{"formula": "V3 Zn1", "sg": "Pm-3n", "case": "start: r²SCAN", "xc": "G₀W₀@r2SCAN", "G0W0 quasiparticle lifetime of electrons 2 eV above the Fermi level [fs]": 4.3, "single-shot GW inelastic MFP of excited electrons at 2 eV [nm]": 0.9, "G0W0 quasiparticle lifetime of holes 2 eV below the Fermi level [fs]": 3.0, "hot-hole inelastic mean free path λ_h at 2 eV from one-shot GW [nm]": 0.5, "single-shot GW inelastic MFP of excited electrons at 5 eV [nm]": 0.4}
{"formula": "N4 Th3", "sg": "R-3m", "case": "(01-15) surface", "xc": "r²SCAN", "surface energy [J m-2]": 0.99}